Simulation summary

We ran HSE on the ZnSiAs2(100)/AlP(100) heterojunction, fit 2 (remark: not checked against measurements) and found that its valence-band offset (ZnSiAs2 minus AlP) is 0.92 eV and its conduction-band offset (ZnSiAs2 minus AlP) is 0.35 eV. We ran r²SCAN on LaPd5 on top of InP(001) and found that its interfacial energy per unit area (γ_int) is -0.44 J/m².